Calculated properties

| Compound | Space group | System | Theory | Calculated bandgap [eV] | expt. |
|---|---|---|---|---|---|
| ordered Sr0.25Ca0.75Po | Pm-3m | +1.5% (110) biaxial strain | HSEsol | 2.1 | - |
| YScTa2O8 | I-4 | - | HSE06 | 5.6 | - |
| CoAu4Ni2Cu | P4mm | - | PBEsol | 0.0 | - |
| In4Al2P3Sb2As | R3 | -1.5% (10-10) biaxial strain | HSE06 | 0.5 | - |
| Ge4Si3C | R3m | -1.5% (11-20) biaxial strain | GFN1-xTB (tight binding) | 0.0 | - |
| Li2AgF3 | P-3m1 | 3 GPa | r2SCANh | 3.6 | - |
| Mo2Co | I4/mcm | -2.25% uniaxial strain along [110], other dimensions held | PBEsol | 0.0 | - |
| ordered SnS0.75Te0.25 | Amm2 | +1.6% biaxial strain in (100), no Poisson relaxation | HSE06 | 0.2 | - |
| NaCl-type BaS | - | +1.6% (111) biaxial strain | QSGW | 4.1 | unstrained BaS (NaCl structure, Fm-3m): band gap 3.81 eV (2 K, indirect, X-Gamma) |
| GeSb4S7 | P-3m1 | +1.5% biaxial strain in the (0001) plane | HSE06 | 0.7 | - |
| TiNb2MoS8 | Imm2 | - | LDA | 0.0 | - |
| C12H4F4Cl2O2 | P-1 | 3 GPa | HSE06+D3(BJ) | 2.0 | - |
| Ag7Pb3 | C2/m | - | rev-vdW-DF2 | 0.0 | - |
| Sr2CdPBi | Cmc2_1 | - | HSE06 | 0.8 | - |
| Sr2NiSO6 | I4/m | - | HSE06 | 2.8 | - |
| Sn5Te6 | R-3m | - | r2SCAN+rVV10 | 0.0 | - |